LDA gives the (10-10) surface of Ba7Sr4Ca [P-3m1] (5.8 Å film) a work function of 0.9 eV.